Computed values

formula, symmetry, system, method, remark, result, expt.
Co at the (11-21)[1-100] symmetric tilt grain boundary in hcp Ru, -, "substituting for Ru, 2.39 solute atoms per nm²", r²SCAN + Landauer transport, this method missed its lab check on pure metals' clean boundaries; what a magnetic solute adds depends strongly on the functional; the functionals differ on the solute's moment; may not be converged, ΔRA relative to the clean boundary 0.049 fΩ m²; RA 0.446 fΩ m²; mean reflection coefficient for electrons 41.1 %; Landauer–Büttiker conductance per unit area 0.9233 ×10¹⁵ S/m², -
Ta(HF)(NH) on N-terminated ε-TaN(10-11), -, -, optB88-vdW//rev-vdW-DF2, "the same calculation in rev-vdW-DF2 missed its lab check; some starts fell apart, so it may be short-lived", "formation energy relative to Ta(s), HF(g), NH3(g) and H2(g) -1.37 eV", -
amorphous Al2O3 on monolayer MoS2, -, S atom (bonded to 1 O at 1.53 Å and 3 Mo at 2.37 to 2.39 Å; 1.5 Å from the defect's centre; 1.3 Å into the monolayer MoS2 from the interface) at an O dangling bond (backed by one Al) (charge +1; 0.2 Å into the amorphous Al2O3 from the interface) in a stack, PBEsol ΔSCF on HSE06+D3(BJ) geometries, atoms' shifts narrowly missed their lab check; one small model of the interface; atoms move off their sites, core-level S 2p binding-energy shift (relative to the mean line inside the monolayer MoS2 without the defect) 2.80 eV; initial-state part of the S 2p shift (relative to the mean line inside the monolayer MoS2 without the defect) 2.62 eV; final-state (screening) part of the S 2p shift (relative to the mean line inside the monolayer MoS2 without the defect) 0.18 eV, -
a-SiO2 (4.1 OH/nm²), -, "reaction O-H* + Ta(NMe2)5 → O-Ta(NMe2)4* + HNMe2 (Ta(NMe2)5 = pentakis(dimethylamido)tantalum) at a full inhibitor layer of (dimethylamino)trimethylsilane (bound by SiMe3(NMe2) + H* → SiC3H9* + C2H7N; 2.8 per nm²), less one molecule per cell,, 1.45 nm² supercell", r²SCAN+rVV10, not checked against measurements; one patch of a glass that a learned potential made; the slab has a lower form, "ETS − E(separated reactants) -0.12 eV; activation energy from the adsorbed state 0.57 eV; increase in TS energy caused by the inhibitor, relative to the uninhibited surface, each at its best site 1.10 eV; energy change of reaction from isolated reactants to adsorbed products -0.84 eV; reaction energy from the separated reactants to the separated products -0.47 eV", -
antipolar orthorhombic Pbca ZrO2 with an erbium cation fraction of 6.25% and a compensating oxygen-vacancy concentration of 1.56% of O sites, -, "zero pressure, one Zr30Er2O63 SQS", r²SCAN+rVV10, not checked against measurements, "min(apc, bpc, cpc) 5.047 Å; intermediate edge length of the pseudocubic cell 5.111 Å; longest pseudocubic lattice parameter 5.270 Å", -
a-Si3N4 with 4.3 NH2/nm² and 4.3 NH/nm², -, "reaction N-H* + SiH3Cl → N-SiH3* + HCl, 1.16 nm² supercell, gas pressure 10 Pa", transition-state theory on HSE06-D3(BJ)//r²SCAN+rVV10, r2SCAN+rVV10 missed its lab check on sticking probabilities; its edge-sharing tetrahedra may be unusually reactive; one patch of a glass that a learned potential made; the adsorbed by-product has given its proton to another atom; the slab has a lower form, "log10 of the net rate per site in s⁻¹ at 150 °C, for this reaction in the absence of competing ones 2.9; log10 of the net rate per site in s⁻¹ at 250 °C, for this reaction in the absence of competing ones 2.5; log10 of the net rate per site in s⁻¹ at 350 °C, for this reaction in the absence of competing ones 2.1; log10 of the net rate per site in s⁻¹ at 450 °C, for this reaction in the absence of competing ones 1.9", -
InGaZnO4, No. 10, "nearest-neighbor Hf_In–V_Zn pair, Ga and Zn ordered in rows, charge 0, spin 1/2, on the In site with 6 O at a mean 2.19 Å, about C1 symmetry, nucleus: In with 6 O at 2.11 to 2.24 Å, 4.75 Å from the atom with the most spin", HSE, this charge is never the stable one; the isotropic part lacks core polarization, A(¹¹⁵In) principal value (smallest in magnitude) -7.66 MHz; principal ¹¹⁵In hyperfine coupling constant of intermediate magnitude -9.00 MHz; largest-magnitude principal value of the ¹¹⁵In hyperfine tensor -9.08 MHz, -
cleavage of an isolated Mo(CO)⁻ ion into Mo⁻ and neutral CO, -, -, ωB97M-V//ωB97X-D3(BJ), not checked against measurements; a ground state's spin is unsure; spin-contaminated, energy change on dissociation at 0 K 0.53 eV, -
amorphous In-Zn oxide (In:Zn = 1:2), -, "O atom (neighbours Zn at 1.90 Å (which has 4 O), Zn at 1.95 Å (4 O), In at 2.08 Å (4 O); 2.97 Å from the defect) at an O vacancy (charge +1; the missing O was bonded to 1 In and 2 Zn; nearest metals Zn at 1.9 Å, In at 2.0 Å, Zn at 2.9 Å, Zn at 3.3 Å and Zn at 3.4 Å)", HSE06 on r²SCAN geometries, a learned potential made the glass; it may ionize in a larger cell; this form is never the stable one in HSE06, s-like net spin within the atom's PAW radius 0.013 electrons; p spin population ρp inside the atom's PAW sphere 0.081 electrons, -
sphalerite-structure GaN:Er (33.3 at.% of cations), -, "zero pressure, one Ga32Er16N48 SQS", GGA-PBEsol, not checked against measurements, lattice constant a 4.722 Å, -
tetragonal PbTiO3, No. 99, Al_Ti, DD-RSH-CAM, this method missed its lab check on levels, emission FWHM at room temperature for electron capture in charge state 0 0.61 eV, -
a-TiO2 (4.1 OH/nm²), -, "MoCl5 adsorbed on a full inhibitor layer of trimethoxy(propyl)silane (bound by Si(nPr)(OMe)3 + H* → SiC5H13O2* + CH4O; 2.0 per nm²), 1.46 nm² supercell", HSE06-D3(BJ)//r²SCAN+rVV10, not checked against measurements; one patch of a glass that a learned potential made, "adsorption energy of the intact molecule, negative when bound -0.87 eV", -
SiI3OC(CH3)(CHC(CH3)(O)) on the Si-terminated IrSi(011) surface (b < a < c), -, -, RPBE//rev-vdW-DF2, "the same calculation in rev-vdW-DF2 missed its lab check; a lower, chelated state may have been missed", "adsorption energy (negative values indicate binding) -0.40 eV; formation energy against CH4(g), H2O(g), SiH4(g), HI(g) and H2(g) 4.03 eV", -
HfO2 (amorphous) between the (0001) faces of two ruthenium electrodes, -, "O vacancy (3.3 Å into the amorphous HfO2 from the electrode's outer plane; nearest its centre are O at 2.2 Å, Hf at 2.3 Å and O at 2.4 Å) in a stack", PBEsol on r²SCAN geometries, "atoms' shifts narrowly missed their lab check; one small model of the interface; the stack has a lower, rebuilt form", "mean defect-induced chemical shift of the ruthenium 3d binding energy (initial state, 2 atoms at 3.5 Å from the defect centre) 0.03 eV; initial-state O 1s binding energy shift due to the defect, for a single atom 3.6 Å from the defect centre 0.22 eV; initial-state Ru 3d binding energy shift due to the defect, for a single atom 3.6 Å from the defect centre 0.02 eV", -
W2C, No. 162, "Ru_C, most stable of the symmetry-inequivalent sites", RPBE on r²SCAN geometries, not checked against measurements, solution energy of Ru relative to bulk Ru and diamond 4.43 eV, -
lone cobalt adatom on a pseudomorphic Ni monolayer film on Cu(100), -, -, transition-state theory on RPBE with PBEsol's prefactor, "not checked against measurements; the added element's arrangement is assumed; the prefactor is assumed, and may be tenfold off", Γex per path for adatom exchange with a surface atom at 25 °C 1.2e+06 s⁻¹; Γex per path for adatom exchange with a surface atom at 100 °C 2.5e+07 s⁻¹; Γex per path for adatom exchange with a surface atom at 250 °C 8e+08 s⁻¹; Γex per path for adatom exchange with a surface atom at 400 °C 5.4e+09 s⁻¹, -
gas-phase reaction S(NEt2)2 → SH(NEt2) + EtN=CHMe, -, -, PBE0-D3(BJ), -, imaginary frequency of the transition state (absolute value) 505 cm^-1; transition-state C-H bond length (bond being broken) 1.301 Å; transition-state S-N bond length (bond being broken) 2.380 Å; TS S-H bond distance (bond being made) 1.693 Å, -
CuAl, No. 12, "(201) surface plane, outer planes as cut: Cu2/Cu/AlCu/Al at depths of 0.0/0.1/0.7/0.8 Å, axes: 12.1 × 4.1 × 6.9 Å", r²SCAN+rVV10//rev-vdW-DF2, not checked against measurements, work function φ 4.7 eV, -
amorphous oxide with a metal composition of In:Ga:Zn = 2:1:1, -, "In atom (neighbours O at 2.10, 2.11, 2.12, 2.18 and 2.19 Å; nearest metal In at 3.07 Å; 4.87 Å from the defect) at an O vacancy (charge +1; the missing O was bonded to 2 In and 2 Zn; nearest metals In at 2.1 Å, Zn at 2.2 Å, In at 2.3 Å, Zn at 2.5 Å and Zn at 3.5 Å)", r²SCAN, a learned potential made the glass; it may ionize in a larger cell; this form is never the stable one in HSE06, s-like net spin within the atom's PAW radius 0.002 electrons; p spin population ρp inside the atom's PAW sphere 0.001 electrons; d spin density integrated over the atom's PAW sphere 0.000 electrons, -
Ag, No. 225, "(557) surface plane, unreconstructed (111) vicinal", GGA-PBEsol, not checked against measurements, work function φ 4.5 eV, Ag (Fm-3m): work function 4.26 eV (pure bulk)
"hydroxylated monoclinic HfO2(-111), with 2.3 terminal OH and 2.3 bridging OH per nm²", -, "band of the Hf-O stretch of OH bonded to two Hf (mixed with the skeletal bend at Hf bonded to three Br and three O; one mode per cell) at the reacting site after the step O-H* + HfBr4 → O-HfBr3* + HBr, 1.3 nm² cell", r²SCAN+rVV10, "the product may have lower forms; less sure, as it couples to atoms that were held", band composition (share of the assigned motion) 44 %, -
vacuum-separated ZrO2 (201) slab containing 8 cation planes and constructed from the antipolar orthorhombic structure (space group Pbca), -, "3 adsorbed H2O per face per 75 Å² surface unit cell, indices based on a 10.1 × 5.3 × 5.1 Å unit cell", r²SCAN+rVV10, not checked against measurements, "distance between cation planes 1 and 2, counting inward from the surface (average of top and bottom faces) 1.589 Å; distance between cation planes 2 and 3, counting inward from the surface (average of top and bottom faces) 1.881 Å; distance between cation planes 3 and 4, counting inward from the surface (average of top and bottom faces) 1.768 Å; distance between cation planes 4 and 5, counting inward from the surface (average of top and bottom faces) 1.806 Å", -
zinc-blende AlAs, F-43m, "Hf on Al's site, charge +1", PBEsol (partly with r²SCAN force constants) + T-matrix, not checked against measurements; the defect's scattering is probably a little low; a weak resonance can come from the cell's size, phonon frequency at the scattering resonance 1.6 THz, -
electron-induced heterolytic cleavage FeOF → FeO⁺ + F⁻ in the gas phase, -, -, CCSD(T)//ωB97X-D3(BJ), not checked against measurements; some of this molecule's thresholds have a large triples correction; a ground state's spin is unsure, 0 K thermochemical limit for the reaction 10.38 eV, -
interstitial H in amorphous Ga-Zn oxide (Ga:Zn = 1:1), -, 162-atom sample no. 6, HSE06 + transition-state theory with r²SCAN prefactors, "a learned potential made the glass; the activation energy is too high, to judge by measurements", "Arrhenius Ea of defect diffusivity D, charge +1, 100–400 °C 1.17 eV; log10 of the diffusion pre-exponential factor D0 in cm²/s, charge state +1, 100 to 400 °C -2.0", -
W, No. 229, "kink in the [001]-directed step bounding the (110) terrace, unreconstructed, from vicinal (10 5 -1), kink spacing 7.9 Å, terrace width 6.7 Å, averaged over W atoms with coordination number 11 (cutoff 3.28 Å)", GGA-PBEsol, -, displacement Δz from the ideal bulk site along the outward normal of the vicinal surface -0.03 Å; average bond length change relative to bulk -0.2 %; εd − EF (occupied states only) -2.38 eV, -
C, Fd-3m, "Br migration by the interstitial mechanism, path: the lowest for long-range travel, charge +1", r²SCAN, this method missed its lab check, "minimum eigenvalue of ΔPij = Pij(saddle) − ⟨Pij(ground state)⟩, averaged over orientations, P being the elastic dipole tensor (positive for expansion) -31.6 eV; ΔP2 (ΔP1 ≤ ΔP2 ≤ ΔP3), principal values of the saddle-point elastic dipole minus the orientation-averaged ground-state dipole, positive = expansive -17.2 eV; maximum eigenvalue of the elastic dipole difference P_saddle − ⟨Pgs⟩, with ⟨ ⟩ the average over orientations (positive = expansive) 50.5 eV", -
near-interfacial In DB backed by one O and two As in the HfO2/InAs(001) heterostructure (In-terminated substrate), -, "0.3 Å into the InAs from interface 1, the upper cation-terminated (001) face of InAs against HfO2, total charge 0, reaction: In• + H2 → In-H + H", r²SCAN, "one path at one site in one model; the released atom ends up bonded, not free; an end point may not be fully relaxed; the path dips below its end; not checked against measurements", energy of the transition state relative to the final state 0.15 eV; total-energy change from initial to final state 1.15 eV, -
one Ne atom on free-standing pristine monolayer 1T-PtSe2, -, -, transition-state theory on HSE06-D3(BJ) on r²SCAN+rVV10 geometries, "not checked against measurements; bonds of the sheet break open; may not be converged; rough, by a factor of ten or more; no tunnelling", "log10 of the through-sheet barrier-crossing rate (s⁻¹ per pore, from the gas phase at 1 bar, 25 °C) -97.2; log10 of the through-sheet barrier-crossing rate (s⁻¹ per pore, from the gas phase at 1 bar, 400 °C) -39.5", -
substitutional F on the O site in amorphous In-Zn-O (In:Zn = 5:1), -, -, r²SCAN, "a learned potential made the glass; not checked against measurements; some sites trap no further electrons; some of its traps are shallow in r2SCAN, and may ionise in a larger cell", standard deviation over sites of the Fermi level at which charge states +1 and -1 have equal formation energy 0.38 eV, -
MgAl2O4 spinel, -, As_Mg, HSE, -, "closest arsenic–oxygen distance, charge state +3 1.70 Å; Δr(As) from the lattice site, q = +3 0.00 Å; closest arsenic–oxygen distance, charge state +1 1.97 Å; Δr(As) from the lattice site, q = +1 0.00 Å; closest arsenic–oxygen distance, charge state 0 1.97 Å; Δr(As) from the lattice site, q = 0 0.49 Å", -
adsorbate-free Mo (110) facet, -, "surface Mo atom (bonded to 10 Mo, and to C of the adsorbate; level with the adsorbate-free surface's top heavy atom; one of 2 alike) beside the adsorbed product of the step Et* → CH2=CH2* + H* (earlier: Et is adsorbed alone), surface coverage 0.89 nm⁻²", r²SCAN+rVV10, the product may have lower forms, shortest Mo–Mo bond 2.67 Å; Mo-Mo bond length (max) 3.16 Å; substrate–adsorbate bond distance d(Mo–C) 2.49 Å, -